| Crystal | Space group | Theory | Remark | Theoretical energy gap including spin-orbit interaction [eV] |
|---|---|---|---|---|
| Ca$_{3}$TbAlTi$_{3}$O$_{12}$ | R3, No. 146 | B3LYP | 4f levels left out | 4.85 |
| Y$_{11}$Sb$_{5}$O$_{28}$ | Pm, No. 6 | hybrid DFT (HSE06) | - | 3.62 |